Simulation summary

HSE predicts that MgLa2SiO6 (space group R-3) (-2.4% isotropic strain within the (0001) plane) has a calculated smallest valence-to-conduction band gap at the same k-point of 5.434 eV, a directionally averaged hole effective mass (harmonic mean) of 1.688 m_0, an elastic strain energy of 16.53 meV per atom and a mean in-plane stress (negative in compression) of -10.15 GPa. r²SCAN gives NaAgI6 (space group P-1) (under biaxial strain of +1.5% in the (001) plane, other dimensions fixed) a calculated smallest valence-to-conduction band gap at the same k-point of 0.477 eV. HSE06+D3(BJ) predicts that C20H14N2S6 (space group P2_1/c) (under 4.5 GPa) has a calculated smallest valence-to-conduction band gap at the same k-point of 1.186 eV. TASK predicts that Fr3RbCu4 (space group Pmmm) (on the lattice of Fr3RbAu4) has a calculated smallest valence-to-conduction band gap at the same k-point of 0.819 eV. GGA-PBEsol predicts that ZnZrF6 (space group R-3m) (on the lattice of CdZrF6) has a calculated smallest valence-to-conduction band gap at the same k-point of 5.956 eV. HSEsol predicts that Ag2In2STe3 (space group C2) (at 6 GPa) has a calculated smallest valence-to-conduction band gap at the same k-point of 1.348 eV. HSE12s predicts that Sn2GeSeTe2 (space group P3m1) (-2% isotropic strain within the (0001) plane) has a calculated smallest valence-to-conduction band gap at the same k-point of 0.544 eV. SOGGA gives Mg2SbN3 (space group C2/c) a calculated smallest valence-to-conduction band gap at the same k-point of 1.288 eV. rVV10 predicts that C2H7ClN4O4Te (space group P-1) has a calculated smallest valence-to-conduction band gap at the same k-point of 2.181 eV. WC predicts that Sr2OPo (space group P4/nmm) has a calculated smallest valence-to-conduction band gap at the same k-point of 1.776 eV. HSE predicts that Cs2ScAlF4Cl4 (space group I4/mmm) (on the lattice of Rb2ScAlF4Cl4) has a calculated smallest valence-to-conduction band gap at the same k-point of 6.349 eV. r²SCAN+rVV10 predicts that Cd3Be2Se4Te (space group R3m) has a calculated smallest valence-to-conduction band gap at the same k-point of 0.472 eV.